First-principles data

antiferrodistortive STO, Rh substitutional on Ti (Rh_Ti), charge state +1, total spin 1, approximate point group C1
functional: HSE06
remark: some of the distortion may be the host's own
total net spin on oxygen atoms: 0.86 electrons
total net spin on rhodium atoms: 1.15 electrons
total net spin on strontium atoms: 0.01 electrons
total net spin on titanium atoms: -0.02 electrons

wurtzite zinc(II) oxide, Ru substitutional on Zn (Ru_Zn), charge state 0, S = 2, approximately Cs symmetry
functional: PBEsol on HSE06 geometries
total net spin on oxygen atoms: 0.79 electrons
total net spin on ruthenium atoms: 3.11 electrons
total net spin on zinc atoms: 0.10 electrons